With PET-OMat-S (machine-learned potential), we obtain for In4AlSb5 [Cm] a G_VRH of 19.08 GPa, a VRH Young's modulus of 49.39 GPa, an isotropic Poisson ratio (VRH) of 0.294, an empirically estimated Vickers hardness of 2.881 GPa, a longitudinal sound velocity vl (polycrystalline) of 3.557 km s⁻¹ and a polycrystalline transverse sound velocity of 1.921 km s⁻¹.

With MACE-MPA-0 (machine-learned potential), we obtain for Nb3Mn2Pd [P4/mmm] a G_VRH of 50.92 GPa, a VRH Young's modulus of 141.1 GPa, a C11 of 289.6 GPa, a C12 of 155.8 GPa, a C13 of 161.0 GPa and a C33 of 314.1 GPa.

With MACE-MPA-0 (machine-learned potential), we obtain for ordered Hf0.25Ti1.75N2O [Imm2, #44] a G_VRH of 40.44 GPa, a VRH Young's modulus of 111.0 GPa, an isotropic Poisson ratio (VRH) of 0.372, a longitudinal sound velocity vl (polycrystalline) of 7.183 km s⁻¹, a polycrystalline transverse sound velocity of 3.238 km s⁻¹ and a Debye temperature from elastic constants of 442.4 K.

With SevenNet-l3i5 (machine-learned potential), we obtain for CuAuSn6 [R-3, #148] a G_VRH of 5.10 GPa, a VRH Young's modulus of 14.79 GPa, a C11 of 65.11 GPa, a C12 of 54.81 GPa, a C13 of 43.81 GPa and a C33 of 47.96 GPa.

Calculations on Cu4Sc4Se7S [Imm2] with PET-MAD-S 1.6 (machine-learned potential) yield a G_VRH of 11.91 GPa, a VRH Young's modulus of 33.59 GPa, an isotropic Poisson ratio (VRH) of 0.411, a longitudinal sound velocity vl (polycrystalline) of 4.197 km s⁻¹, a polycrystalline transverse sound velocity of 1.635 km s⁻¹ and a Debye temperature from elastic constants of 192.0 K.

Calculations on YC2 [C2/m, #12] with PET-OMat-S (machine-learned potential) yield a G_VRH of 55.03 GPa, a VRH Young's modulus of 137.5 GPa, an isotropic Poisson ratio (VRH) of 0.249, a longitudinal sound velocity vl (polycrystalline) of 5.914 km s⁻¹, a polycrystalline transverse sound velocity of 3.416 km s⁻¹ and a Debye temperature from elastic constants of 477.1 K.

Calculations on Ga4Bi3N [Pm-3m, #221] with PET-OMat-S (machine-learned potential) yield a G_VRH of 17.45 GPa, a VRH Young's modulus of 46.71 GPa, a C11 of 115.8 GPa, a C12 of 14.43 GPa, a C44 of 6.87 GPa and an isotropic Poisson ratio (VRH) of 0.339.

Calculations on TaMo6 [R-3m, #166] with EAM (force field) yield a G_VRH of 115.7 GPa, a VRH Young's modulus of 301.9 GPa, a structural energy difference relative to the I4/mmm form of -20.61 meV atom⁻¹, an isotropic Poisson ratio (VRH) of 0.305, a longitudinal sound velocity vl (polycrystalline) of 6.044 km s⁻¹ and a polycrystalline transverse sound velocity of 3.200 km s⁻¹.

With PET-MAD-S 1.6 (machine-learned potential), we obtain for ordered Sn0.25Ge0.125Si0.625 [P1, #1] a G_VRH of 38.67 GPa, a VRH Young's modulus of 97.87 GPa, a Γ-point frequency of the computational cell's topmost phonon branch of 454.4 cm⁻¹, a ΔE vs. Amm2 order of 5.805 meV atom⁻¹, an isotropic Poisson ratio (VRH) of 0.265 and an empirically estimated Vickers hardness of 5.840 GPa.

Calculations on Co2Cu7 [P-31m, #162] with SevenNet-l3i5 (machine-learned potential) yield a G_VRH of 51.56 GPa, a VRH Young's modulus of 142.0 GPa, a C11 of 286.5 GPa, a C12 of 167.0 GPa, a C13 of 128.9 GPa and a C33 of 309.2 GPa.

With DFT-PBEsol, we obtain for Ca5PdCd4 [P4/mmm, #123] a G_VRH of 15.50 GPa, a VRH Young's modulus of 41.14 GPa, a C11 of 49.79 GPa, a C12 of 37.32 GPa, a C13 of 33.81 GPa and a C33 of 48.49 GPa.

With PET-OMat-S (machine-learned potential), we obtain for TaCu2 [Cmcm] a G_VRH of 52.28 GPa, a VRH Young's modulus of 141.6 GPa, an isotropic Poisson ratio (VRH) of 0.354, a longitudinal sound velocity vl (polycrystalline) of 4.372 km s⁻¹, a polycrystalline transverse sound velocity of 2.077 km s⁻¹ and a Debye temperature from elastic constants of 288.1 K.

Calculations on Yb3PbC [Pm-3m, #221] with SevenNet-0 (machine-learned potential) (remark: doubtful: the cell is unstable against strain in DFT) yield a G_VRH of 22.82 GPa, a VRH Young's modulus of 56.84 GPa, a C11 of 71.96 GPa, a C12 of 19.81 GPa, a C44 of 20.88 GPa and an isotropic Poisson ratio (VRH) of 0.245.

Calculations on SnCd4S3Se2 [C2/m, #12] with PET-OMat-S (machine-learned potential) yield a G_VRH of 27.97 GPa, a VRH Young's modulus of 72.45 GPa, an isotropic Poisson ratio (VRH) of 0.295, a longitudinal sound velocity vl (polycrystalline) of 4.010 km s⁻¹, a polycrystalline transverse sound velocity of 2.162 km s⁻¹ and a Debye temperature from elastic constants of 253.3 K.

With DFT-PBEsol, we obtain for SrO [P63/mmc, #194] a G_VRH of 25.90 GPa, a VRH Young's modulus of 69.75 GPa, an E − E_rocksalt of 74.33 meV atom⁻¹, a polycrystalline transverse sound velocity of 2.453 km s⁻¹ and a Debye temperature from elastic constants of 302.4 K. In experiments on SrO (Fm-3m), the shear modulus is 58.7 GPa (300 K, Hill average of single-crystal elastic constants). In experiments on SrO (cubic, Fm-3m), the Young's modulus is 143 GPa (polycrystal, 293 K). In experiments on SrO (rock salt, Fm-3m), the transverse speed of sound is 3.43 km/s (polycrystal) and the Debye temperature is 438.5 K (296 K, from elastic constants, Hill average of single-crystal elastic constants, ultrasonic pulse).

With PET-OMat-S (machine-learned potential), we obtain for HfTa4N4 [I4/m, #87] a G_VRH of 137.1 GPa, a VRH Young's modulus of 355.5 GPa, a C11 of 500.8 GPa, a C12 of 206.4 GPa, a C13 of 155.0 GPa and a C33 of 587.1 GPa.

With MACE-MPA-0 (machine-learned potential), we obtain for Ta2Ru2SiGe [Pm] a G_VRH of 64.82 GPa, a VRH Young's modulus of 173.2 GPa, an isotropic Poisson ratio (VRH) of 0.336, a longitudinal sound velocity vl (polycrystalline) of 4.693 km s⁻¹, a polycrystalline transverse sound velocity of 2.333 km s⁻¹ and a Debye temperature from elastic constants of 313.0 K.

Calculations on CsKTeF6 [P312, #149] with SevenNet-l3i5 (machine-learned potential) yield a G_VRH of 6.82 GPa, a VRH Young's modulus of 18.29 GPa, a C11 of 36.48 GPa, a C12 of 22.01 GPa, a C13 of 14.01 GPa and a C33 of 18.05 GPa.

Calculations on Ba2Zn3 [R-3m] with MACE-MPA-0 (machine-learned potential) yield a G_VRH of 7.08 GPa, a VRH Young's modulus of 18.79 GPa, a C11 of 27.05 GPa, a C12 of 13.86 GPa, a C13 of 15.51 GPa and a C33 of 19.91 GPa.

Calculations on LaGaO3 [Imma, #74] with MACE-MPA-0 (machine-learned potential) yield a G_VRH of 67.50 GPa, a VRH Young's modulus of 178.7 GPa, an isotropic Poisson ratio (VRH) of 0.323, a longitudinal sound velocity vl (polycrystalline) of 6.070 km s⁻¹, a polycrystalline transverse sound velocity of 3.101 km s⁻¹ and a Debye temperature from elastic constants of 450.1 K.

Calculations on Ce2AgAuSi2 [P3m1] with MACE-MPA-0 (machine-learned potential) yield a G_VRH of 38.01 GPa, a VRH Young's modulus of 96.37 GPa, a C11 of 148.5 GPa, a C12 of 49.88 GPa, a C13 of 49.70 GPa and a C33 of 70.32 GPa.

With SevenNet-0 (machine-learned potential), we obtain for FePtAl2 [P4/mmm] a G_VRH of 51.47 GPa, a VRH Young's modulus of 141.5 GPa, a C11 of 216.3 GPa, a C12 of 167.3 GPa, a C13 of 174.5 GPa and a C33 of 230.1 GPa.

Calculations on MgPd5Al2 [I4/mmm, #139] with PET-MAD-S 1.6 (machine-learned potential) yield a G_VRH of 53.43 GPa, a VRH Young's modulus of 140.1 GPa, a C11 of 192.8 GPa, a C12 of 84.88 GPa, a C13 of 103.0 GPa and a C33 of 149.3 GPa.

Calculations on NbMoNi2Co4 [Cmmm] with SevenNet-0 (machine-learned potential) yield a G_VRH of 58.59 GPa, a VRH Young's modulus of 161.2 GPa, an isotropic Poisson ratio (VRH) of 0.376, a longitudinal sound velocity vl (polycrystalline) of 5.613 km s⁻¹, a polycrystalline transverse sound velocity of 2.504 km s⁻¹ and a Debye temperature from elastic constants of 367.0 K.